Q: What does SevenNet-0 (machine-learned potential) give for a neutral Si-on-Sn antisite (site 1 of 2) in SnSi6 [Cm] (42-atom cell, Sn-rich)?
A: The formation energy is -0.74 eV.

Q: What does hybrid DFT (HSE06) give for the Hf_Ga defect (6-fold site) in β-gallium oxide (1 in 12)?
A: The substitution energy is -2.26 eV.

Q: What does DD-r²SCANH give for CrRb3H6 [Fm-3m]?
A: The theoretical widest gap near the Fermi level is 6.012 eV, the theoretical gap between filled and empty levels is 6.012 eV and the largest spin moment on one atom is 3.125 μB.

Q: What does hybrid DFT (HSE06) give for TiHfGe [P31m]?
A: The density of states within about 0.4 eV of the Fermi level is 0.414 states/eV per atom.

Q: What does PBEsol+D3 give for the (110) ordered In0.5GaAl0.5O3 surface [C2/c] (13.0 Å film) (remark: doubtful: it includes the strain energy of another functional's geometry)?
A: The surface energy is 1.27 J/m².

Q: What does Stillinger-Weber (force field) give for Zn3SSeTe [Imm2]?
A: The shear modulus (Hill average) is 34.41 GPa, the Young's modulus (Hill average) is 91.12 GPa, the Poisson's ratio (Hill average) is 0.324, the longitudinal speed of sound in a polycrystal is 5.118 km/s, the transverse speed of sound in a polycrystal is 2.611 km/s and the elastic Debye temperature is 302.6 K.

Task: estimate the hybrid DFT (HSE06) result for the (100) surface of CdHg2S3 [Imm2] (10.4 Å film).
Answer: electron affinity 4.55 eV

Task: estimate the HLE17 result for a (0001) film of Mg2CuAl (about 13 Å thick (on the ordered crystal's own axes)).
Answer: work function 3.27 eV

Task: estimate the MVS result for a (100)-oriented film of Pd8SbTe2 (about 7 Å thick (on the ordered crystal's own axes), with Se for the outermost Te).
Answer: density of states within about 0.2 eV of the Fermi level 0.344 states/eV per atom

Task: estimate the PBEsol+SOC result for Ge substituting for Al in CaAlSiO4F [C2/c] (1 in 6).
Answer: net spin moment of the cell 1 μB, largest spin moment on one atom 0.367 μB and largest orbital moment on one atom, in size 0.000 μB

Q: What does DFT (PBEsol) give for a 2D slab of CuNiS4?
A: The density of states within about 0.4 eV of the Fermi level is 0.408 states/eV per atom.

Q: What does hybrid DFT (HSE06) give for the Zn_i^{0} defect in GaZnNi [Pmmm] (36-atom cell, from the pure elements) (remark: doubtful: it includes the strain energy of another functional's geometry)?
A: The formation energy is 0.54 eV.

Task: estimate the WC result for the (001) MoV2O6 surface [P42/mnm] (8.2 Å film).
Answer: density of states within about 0.2 eV of the Fermi level 0.545 states/eV per atom

Q: What does PBEsol+DMFT give for the Mg_Ge defect in hexagonal Mn3Ge [P63/mmc] (1 in 6)?
A: The largest lasting moment of a d shell in the paramagnet is 3.048 μB and the largest instantaneous moment of a d shell is 3.335 μB.

Task: estimate the HSEsol result for IrRu2Hf3 [P4/mmm].
Answer: density of states within about 0.4 eV of the Fermi level 0.383 states/eV per atom

Q: What does DFT (r2SCAN) give for the Hf_Pd defect in kotulskite (palladium monotelluride) [P63/mmc] (1 in 16)?
A: The lattice constant a is 4.208 Å, the lattice constant c is 5.768 Å, the mean distance from the doped site to its 8 nearest neighbours is 2.892 Å and the change in volume per atom is 1.788 %.

Q: What does DFT (LDA) give for the Zr_Ti defect in Rh6Ti2B [Fm-3m] (1 in 8)?
A: The density of states within about 0.4 eV of the Fermi level is 0.556 states/eV per atom.

Task: estimate the DFT (LDA) result for Y4N2STeSe [Cm].
Answer: electron effective mass 0.58 electron masses

Task: estimate the DFT (r2SCAN) result for the (110) surface of PaO2 [Fm-3m] (9.5 Å film).
Answer: work function 2.13 eV

Task: estimate the DFT (r2SCAN) result for Ca2NiCuSn4 [Amm2].
Answer: volume 23.4 Å³ per atom

Q: What does HSEsol give for ordered V3Te0.5Se0.5 [Pm-3]?
A: The theoretical band gap is 0.00 eV.

Task: estimate the SevenNet-0+D3(BJ) (machine-learned potential) result for the Ge_As defect in In6P4AsSb [P3m1] (1 in 4).
Answer: substitution energy 0.60 eV

Task: estimate the DFT (PBEsol) result for Be2HgZnTe4 [P3m1].
Answer: theoretical band gap 0.73 eV

Q: What does OFR2 give for the I_Cl defect in AmOCl (americium oxychloride) [P4/nmm] (1 in 8)?
A: The net spin moment of the cell is 48 μB and the largest spin moment on one atom is 6.012 μB.

Q: What does hybrid DFT (HSE06) give for the (010) Sn5CdSe6 surface [C2/m] (12.5 Å film)?
A: The theoretical smallest direct gap is 1.343 eV.

Q: What does r²SCANh give for Sr2ZnNSb [P21/m]?
A: The theoretical widest gap near the Fermi level is 1.187 eV and the theoretical gap between filled and empty levels is 1.187 eV.

Q: What does r²SCAN+rVV10 give for ScTi15Ni8 [R-3m]?
A: The density of states within about 0.4 eV of the Fermi level is 1.142 states/eV per atom.

Q: What does hybrid DFT (HSE06) give for chalcopyrite cadmium germanium phosphide [I-42d]?
A: The theoretical widest gap near the Fermi level is 1.722 eV and the theoretical gap between filled and empty levels is 1.722 eV.
Measurements on it find a band gap of 1.72 eV (chalcopyrite).

Q: What does MACE-MPA-0 (machine-learned potential) give for the Pb_Sb defect in YLaSbTe [R3m] (1 in 7)?
A: The substitution energy is 1.24 eV.

Q: What does DFT (PBEsol) give for GaHf4GeC2 [P-6m2]?
A: The bulk modulus is 158 GPa.

Task: estimate the r²SCAN+rVV10 result for the (100) Al2Rh2Ca surface [P4/mbm] (3.7 Å film).
Answer: work function 4.24 eV

Q: What does DFT (r2SCAN) give for the La_Mg^{0} defect in YLa2MgO [P4/mmm] (40-atom cell)?
A: The mean outward shift of the defect site's first shell of neighbours is 0.010 Å and the largest shift of a host atom is 0.039 Å.